Computed values

We ran PBE+D3(BJ) on an atomically thin sheet of PdTaNbS6 (Cm, monoclinic) (1L) and found that its formation energy is -0.84 eV per atom. When WSeTe (Pm, monoclinic) is calculated with LDA, the formation energy is -0.25 eV per atom. When In3Al3SbP5 (Cm, monoclinic) is calculated with PET-OMat-S+D3(BJ) (machine-learned potential), the formation energy is -0.30 eV per atom. When BiSbSn2O7 (Imma, orthorhombic) is calculated with PBE, the formation energy is -1.35 eV per atom. When Ru2FePb (Fm-3m, cubic) is calculated with PBE (remark: doubtful: it includes the strain energy of another functional's geometry), the formation energy is 0.45 eV per atom. We ran PBEsol on LaCu3Ni2 (Cmmm, orthorhombic) and found that its formation energy is -0.22 eV per atom. In experiments on LaCu3Ni2 (P6/mmm), the formation enthalpy is -107.5 kJ/mol, or -0.1857 eV/atom (298 K). We ran PET-OMAD-S+D3(BJ) (machine-learned potential) on a sheet of Bi4Sb2Se3Te6 (Cm) (1 layer) and found that its formation energy is -0.11 eV per atom. When chromium monosilicide (P63/mmc, hexagonal) is calculated with PBE, the formation energy is 0.46 eV per atom. When CrSi (P213) is measured, the formation enthalpy is -53.3 kJ/mol, or -0.276 eV/atom (298 K, Knudsen effusion mass spectrometry). When PdNiGe2 (Pmn21, orthorhombic) is calculated with AM05 (remark: doubtful: it includes the strain energy of another functional's geometry), the formation energy is -0.41 eV per atom. We ran r2SCAN on In2Al6As5N3 (Pm, monoclinic) and found that its formation energy is -0.56 eV per atom. When TaHfCo3Ga (P-6m2, hexagonal) is calculated with PBE, the formation energy is -0.35 eV per atom. When Y3Sb2As (Immm, orthorhombic) is calculated with r2SCAN (remark: doubtful: it includes the strain energy of another functional's geometry), the formation energy is -1.53 eV per atom. When Tl2ZnICl3 (P21) is calculated with SCAN (remark: doubtful: it includes the strain energy of another functional's geometry), the formation energy is -1.12 eV per atom. We ran PBEsol on CaPbHfTiO6 (Pm) and found that its formation energy is -2.92 eV per atom. We ran LDA on an atomically thin sheet of PtSeTe (P3m1, trigonal) (1L) (remark: doubtful: it includes the strain energy of another functional's geometry) and found that its formation energy is -0.15 eV per atom. When Hf5ZrN6 (C2/m, monoclinic) is calculated with PBEsol, the formation energy is -1.96 eV per atom.